Computed values

coincidence interface of Cu(001) with TiN(001), matched at 13:9 surface cells, rotated by 33.7°, TiN strained by 1.5% and 1.5%
functional: r2SCAN meta-GGA
remark: an idealized interface
r_min(Cu–N) across the interface: 1.99 Å
r_min(Cu–Ti) across the interface: 2.67 Å